Simulation summary

According to r2SCAN+rVV10, Al₂MgTe₄ [No. 82] has a density of 4.33 g/cm³, an energy above competing phases of -19 meV/atom and a cohesive energy of 3.45 eV/atom.
According to DFT (r2SCAN), K3Au3Ga [C2/m] has a shear modulus of 11 GPa and a Young's modulus of 29 GPa.
According to DFT (r2SCAN), Ga₂MgSc₂ [No. 127] has a calculated band gap of 0.00 eV.
At the DFT (r2SCAN) level, Al₅Mn [No. 189] shows a volume of 14.8 Å³ per atom.
According to r2SCAN+U, double perovskite strontium iron tungstate has an energy of a vacancy of O in a face of 4.95 eV.
According to DFT (r2SCAN), the neutral V_O defect in NbRuO₄ [No. 109] (O-rich) has a formation energy of 4.31 eV.
According to DFT (r2SCAN), Y2PtSi [Amm2] has a density of 7.46 g/cm³, an energy above competing phases of 5 meV/atom, a cohesive energy of 5.77 eV/atom and a states at Fermi level of 0.54 per eV per atom.
At the hybrid DFT (HSE06) level, silver titanyl phosphate (AgTiO(PO₄)) [No. 33] shows a calculated band gap of 4.15 eV.
At the hybrid DFT (HSE06) level, Bi4Se5S [C2/m] shows a calculated band gap of 0.51 eV.
According to DFT (r2SCAN), SnCuY [No. 186] has a density of 6.98 g/cm³, an energy above competing phases of 7 meV/atom, a cohesive energy of 4.42 eV/atom and a states at Fermi level of 0.12 per eV per atom.
At the DFT (r2SCAN) level, Hf2TiN2 [P63mc] shows a calculated band gap of 0.00 eV.
According to DFT (r2SCAN), Ba2HoCl7 [P21/c] has a bulk modulus of 34 GPa.
At the r2SCAN+rVV10 level, ordered Hg₀.₅Zn₀.₅Se [No. 160] shows a formation energy of -0.50 eV per atom.
According to r2SCAN+rVV10, the (211) face of In₂TeSe₂ [No. 109] has a surface energy of 0.52 J/m².
At the r2SCAN+U level, Mo₁₅Y₁₆SbO₄₈ [No. 2] shows a formation energy of -2.92 eV per atom.
According to the study of doping limits (r2SCAN, against HSE06's band edges), LiGe₂N₃ [No. 36] has a n-type doping limit below the conduction-band bottom of 0.49 eV, a p-type doping limit above the valence-band top of 1.55 eV and a lower doping limit of 0.49 eV.
According to DFT (r2SCAN), HfTi2N [Cmmm] has a density of 8.07 g/cm³, an energy above competing phases of -24 meV/atom, a cohesive energy of 6.25 eV/atom and a states at Fermi level of 0.39 per eV per atom.
According to HSEsol, ordered Rb₀.₅K₀.₅Te [No. 26] has a volume of 36.6 Å³ per atom.
At the DFT (r2SCAN) level, NaNdOsH6 [F-43m] (no spin) shows a volume of 10.4 Å³ per atom.
According to DFT (r2SCAN), Rh₇Ru₃ [No. 12] has a density of 12.45 g/cm³, an energy above competing phases of 34 meV/atom, a cohesive energy of 5.67 eV/atom and a states at Fermi level of 1.07 per eV per atom.
In experiments on SiO2 (amorphous, fused silica), the band gap is 9.0 eV (298 K). At the hybrid DFT (HSE06) level, silica (SiO₂) [No. 8] shows a calculated band gap of 7.45 eV.
At the DFT (r2SCAN) level, tau-boride Ni₂₁B₆Sb₂ shows a shear modulus of 79 GPa and a Young's modulus of 213 GPa.
At the r2SCAN+rVV10 level, NiLa₂P [No. 63] shows a density of 5.86 g/cm³, an energy above competing phases of 45 meV/atom, a cohesive energy of 5.22 eV/atom and a states at Fermi level of 0.56 per eV per atom.
At the BEEF-vdW, on RPBE's structures level, the (111) face of Pt₃Mo [No. 221] shows an adsorption energy of H by BEEF-vdW of -0.15 eV, an adsorption energy of O by BEEF-vdW of -1.19 eV and an adsorption energy of H less that of O by BEEF-vdW of 1.04 eV.